When IrMo<sub>2</sub>Si<sub>3</sub> (space group P4/mmm, #123) is calculated with HSE03, the calculated bandgap energy is 0.00 eV.